beta-gallium sesquioxide, complex formed by chlorine on the oxygen site and lithium on the gallium site (Cl_O–Li_Ga), charge -1, on the Ga site with 4 O at 1.84 to 1.87 Å and the O site with 3 Ga at 1.84 to 1.94 Å, atom: Cl with 1 Li at 2.28 Å, 2 Ga at 2.32 Å and 5 O at 2.90 to 2.95 Å, part of the defect by PBEsol ΔSCF on r²SCAN geometries (remark: such values missed their lab check, which had only other elements) -> core-level Cl 2p binding-energy shift (relative to Cl on O's site at charge +1) -1.31 eV